Computed values

r2SCAN+rVV10 gives La4CSeS2 (P2/m) a λ at the reflectance dip of 550 nm and a reflectance at the dip of 15 %.
r2SCAN+U gives potassium manganese molybdenum oxide (KMnMo₂O₈) (P1̄) an electron band mass of 15.00 m0.